We ran r²SCAN on HSE06 geometries on Li replacing Al in wurtzite AlN (P6$_3$mc) (spin-3/2 defect with charge +1 in a roughly C_3v configuration) and found that its total aluminum spin population is 0.00 electrons, its total lithium spin population is 0.12 electrons and its total nitrogen spin population is 2.89 electrons.
When Mg on Al's site next to Si on Al's site in α-Al2O3 (R-3c) (charge -1, spin 1/2, about C1 symmetry) is calculated with PBEsol on HSE06 geometries (remark: this charge is never the stable one), the total aluminum spin population is 0.06 electrons, the total magnesium spin population is 0.00 electrons, the total oxygen spin population is 0.48 electrons and the total silicon spin population is 0.46 electrons.